gaseous sulfur hexafluoride (SF6), S atom (bonded to 6 F), one molecule in free space by HSE06 ΔSCF on r²SCAN+rVV10 geometries → E_B(S 2p3/2) (E_vac = 0, calibrated to one experimental line) 180.39 eV, ΔE_B(S 2p3/2) relative to S bound to 2 H in H2S(g) 10.19 eV
a-InGaZnO (In:Ga:Zn = 5:1:3), O vacancy (charge +1; the missing O was bonded to 2 In and 2 Zn; nearest metals Zn at 2.0 Å, Zn at 2.0 Å, In at 2.5 Å, In at 2.7 Å and Zn at 2.8 Å) by HSE06 (remark: not checked against measurements; a learned potential made the glass; it may ionize in a larger cell) → energy relative to the average of the two neighboring charge states (positive if this form is never stable) 0.94 eV
reaction Mo(CO)(g) → Mo(g) + CO(g) by r²SCAN-D4//ωB97X-D3(BJ) (remark: not checked against measurements) → bond dissociation energy (BDE) at 0 K 0.64 eV
pristine RuAl(110), O atom (bonded to H and Si, and to Ru of the surface) of intact adsorbed SiMe3(OH), coverage 1.00 × 10¹⁴ cm⁻² by PBEsol ΔSCF on r²SCAN+rVV10 geometries (remark: its lab check passed, but had no case like this) → O 1s XPS peak position on a Fermi-referenced binding-energy scale calibrated with one measured line 532.67 eV
zinc-blende GaAs, oxygen on the arsenic site (OAs), charge state -1, off-center O, free-carrier scattering neglected by HSE06 (partly with r²SCAN force constants) + T-matrix and Boltzmann transport (remark: the same calculation in r2SCAN missed its lab check on dopants that give free carriers; the defect's scattering is probably a little low; from a small supercell, whose images affect the defect strongly) → number density of defects degrading the 300 K lattice thermal conductivity by 10% 2.5e+18 cm⁻³, number density of defects degrading the 300 K lattice thermal conductivity by 50% 4e+19 cm⁻³
gaseous SiBr2I⁺, singlet, cation of: dibromoiodosilyl radical by ωB97X-D3(BJ) → q_Hirshfeld(Si) 0.43 e, partial charge per Br atom (Hirshfeld) 0.15 e, q_Hirshfeld(I) 0.27 e
pristine TiN(100), hydridodimethylaluminium adsorbed, lateral cell area: 1.16 nm² by transition-state theory on rev-vdW-DF2//r²SCAN+rVV10 (remark: not checked against measurements) → activation energy for molecular desorption from the Arrhenius equation at 250 °C 2.11 eV, log10(k_des/s⁻¹) for molecular desorption at 150 °C -6.0, log10(k_des/s⁻¹) for molecular desorption at 250 °C -1.2, log10(k_des/s⁻¹) for molecular desorption at 350 °C 2.0, log10(k_des/s⁻¹) for molecular desorption at 450 °C 4.4
diamond cubic Si in Fd-3m, zinc-copper pair (Zn_Si–Cu_i), charge 0, spin 1/2, about Cs symmetry, nucleus: Cu with 1 Zn at 2.32 Å and 7 Si at 2.52 to 2.89 Å, part of the defect, 2.53 Å from the atom with the most spin by DD-PBE0 on HSE06 geometries → site spin magnetisation (Voronoi-cell integration) 0.055 electrons